{"formula": "HT-TiPtGe", "xc": "r²SCAN", "V/N [Å³/atom]": 15.6}
{"formula": "Tl₂ZrS₃ (thallium zirconium sulfide)", "sg": "#11", "xc": "r2SCAN+rVV10", "enthalpy of formation [eV per atom]": -1.18}
{"formula": "KRh₂Sb₂ (potassium rhodium antimonide)", "sg": "#139", "xc": "r2SCAN+rVV10", "theoretical VBM–CBM gap [eV]": 0.00}
{"formula": "magnesium indium selenide (0001)", "sg": "#166", "xc": "HSE06, with the vacuum from r2SCAN+rVV10", "HSE06 E_vac − E_VBM at the most stable surface [eV]": 5.90, "depth of the HSE06 conduction band minimum below the vacuum level [eV]": 4.51}
{"formula": "LaTeS", "sg": "Cmce", "xc": "r²SCAN", "enthalpy of formation [eV per atom]": -1.95}
{"formula": "intermetallic NbRh", "sg": "#51", "xc": "PBE", "net spin moment [μB/atom]": 0.00}
{"formula": "intermetallic CsRh₄Pb₄ (100)", "sg": "#87", "xc": "PBE", "specific surface energy [J/m2]": 0.43}
{"formula": "intermetallic MgIrPt₂ (111)", "sg": "#123", "xc": "r²SCAN", "specific surface energy [J/m2]": 1.71}